DFT results

Task: estimate the LAK ΔSCF on r2SCAN geometries result for the metal atom (of those within 4 Å) whose 1s level changes most at an O vacancy (charge +2) in amorphous In-Zn oxide (In:Zn = 5:1) (remark: not checked against measurements; a learned potential made the glass; some sites include a lasting rearrangement of the glass).
Answer: 1-standard-deviation spread of the Zn 2p XPS chemical shift over the 6 sites at which that atom is zinc 0.22 eV

Task: estimate the LAK ΔSCF on r2SCAN geometries result for a metal with a share of the trapped electrons at an O vacancy holding one H (charge -1; with two electrons trapped on metals) in amorphous In-Ga-Zn-O (In:Ga:Zn = 4:2:3) (remark: not checked against measurements; a learned potential made the glass; most sites may ionize in a larger cell; most sites are probably less stable than at charge +1).
Answer: 1-standard-deviation spread of the Zn 2p XPS chemical shift over the 5 sites at which that atom is zinc 0.22 eV

Q: What does r2SCAN ΔSCF give for a metal with a share of the trapped electrons at an O vacancy holding one H (charge -1; with two electrons trapped on metals) in amorphous In-Ga-Zn-O (In:Ga:Zn = 1:2:1) (remark: not checked against measurements; a learned potential made the glass; some sites may ionize in a larger cell; most sites are probably less stable than at charge +1)?
A: The 1-standard-deviation spread of the Zn 2p XPS chemical shift over the 7 sites at which that atom is zinc is 0.21 eV.